Calculated properties

With mBEEF, we obtain for CdHg2Zn2Se5 [Imm2] a calculated Eg of 0.43 eV. With r²SCAN, we obtain for Ti3Se2S4 [C2/m] (remark: doubtful: it includes the strain energy of another functional's geometry) an E_mix (ref. TiSe2 and TiS2, both P-3m1) of 1.466 meV per atom. Calculations on ordered Ge0.25Si0.75 [P3m1] (pressure: 2 GPa) with r²SCAN yield a cell parameter a of 3.838 Å, a c of 6.349 Å, a density ρ of 3.216 g cm⁻³, a ⟨dNN⟩ of 2.353 Å, a shortest Ge nearest-neighbour distance of 2.366 Å and a maximum first-shell Ge–neighbour separation r_max of 2.396 Å. With M11, we obtain for Ga6Se5S [P3m1] a calculated Eg of 6.07 eV. With BLYP, we obtain for LuYO4 [Cm] a directionally averaged hole effective mass (harmonic mean) of 2.345 m_0. With GGA-PBEsol, we obtain for Ba4PCl5 [Immm] a G_VRH of 12.97 GPa, a Young's modulus E in the Hill approximation of 33.62 GPa, a Poisson's ratio νH in the Hill approximation of 0.296, a polycrystalline longitudinal sound velocity of 3.505 km s⁻¹ and a polycrystalline shear wave velocity of 1.886 km s⁻¹. Calculations on MgZnSe2 [R-3m] with PET-MAD-S 1.6 (machine-learned potential) yield a volume per atom of 19.7 Å^3/atom. Calculations on LiSeAsS [Pm] with vdW-DF2 yield an electron effective mass of 0.27 m_0.